* Ag2Co3 (R-3m, rhombohedral): r²SCAN density of states within about 0.2 eV of the Fermi level 0.655 states/eV per atom, spin polarisation near the Fermi level -63.65 %, largest spin moment on one atom 1.946 μB